At the HSE06 level, the (110) surface of zinc blende GaP (slab thickness = 11.7 Å) shows a theoretical smallest direct gap of 2.518 eV. In experiments on bulk GaP (zincblende, F-43m), the smallest direct gap is 2.78 eV (300 K).
At the HSE06 level, a freestanding sheet of Hf4P2SeS3Cl2 shows a theoretical band gap of 0.78 eV.